Simulation summary

trigonal ordered NbS0.5Se0.5Te in P3m1
functional: DFT (PBE)
remark: doubtful
density of states within about 0.4 eV of the Fermi level: 0.760 states/eV per atom

trigonal AlGa4InP6 in P3m1, 2 + 2 superlattice
functional: DFT (PBEsol)
hole mass (harmonic mean over directions): 0.323 m_e

AlBNP in P3m1
functional: RPBE
hole mass (harmonic mean over directions): 0.399 m_e

monoclinic Al2GaO6Sc in Cm, 1 + 1 superlattice
functional: DFT (PBEsol)
mean distance from Ga to its 4 nearest neighbours: 1.839 Å
mean distance from Sc to its 4 nearest neighbours: 2.059 Å

tetragonal ordered Al2Sb0.5As0.5Bi in P-4m2, 1 + 1 superlattice
functional: DFT (PBEsol)
elastic constant C33: 76.06 GPa
elastic constant C44: 34.18 GPa
Poisson's ratio (Hill average): 0.276
longitudinal speed of sound in a polycrystal: 4.117 km/s
transverse speed of sound in a polycrystal: 2.291 km/s
elastic Debye temperature: 247.8 K

ZrCl (zirconium monochloride), two-dimensional (2D) nanosheet, two layers, turned 180°, Cl over Zr
functional: DFT-LDA
binding energy of the two layers: 0.199 J/m²

orthorhombic Si2TiV in Immm
functional: r2SCAN meta-GGA
computed band gap: 0.0 eV

trigonal AuPd2 in P-3m1
functional: r2SCAN meta-GGA
volume: 16 Å³ per atom